First-principles data

SevenNet-l3i5 (machine-learned potential) predicts that LaSb3O9 (C2221) has a ΔH<sub>f</sub> of -1.54 eV per atom.

DFT (PBE) predicts that Pb<sub>2</sub>TiSnO<sub>6</sub> (P4/mmm) has a ΔH<sub>f</sub> of -1.82 eV per atom.

MACE-MPA-0 (machine-learned potential) predicts that W<sub>3</sub>Pt<sub>2</sub>Si<sub>4</sub> (C2/m) has a ΔH<sub>f</sub> of -0.18 eV per atom.

PBEsol+D3 predicts that In<sub>2</sub>GaN<sub>3</sub> (P3m1) (remark: doubtful: it includes the strain energy of another functional's geometry) has a ΔH<sub>f</sub> of -0.34 eV per atom.